DFT results

Within SevenNet-0 (machine-learned potential), Nd2 O4 Zn1 (I4/mmm) (remark: without LO-TO splitting) is found to have a maximum zone-center phonon frequency (no LO-TO splitting) of 681 cm^-1.